Calculated properties

r2SCAN+rVV10 predicts that Pb-doped rutile TiO2 with 1 Pb replacing Ti and 1 O vacancy per 12 formula units (most stable of the arrangements considered, mechanically free, symmetry Pm) (remark: not checked against measurements; the rutile cell is partly reconstructed; the rutile cell can't hold a distortion that may lower it) has an effective co-ordination number of lead of 4.4, a maximum atomic displacement of Pb relative to its ideal position of 1.04 angstrom and a maximum atomic displacement of O relative to its ideal position of 0.19 angstrom.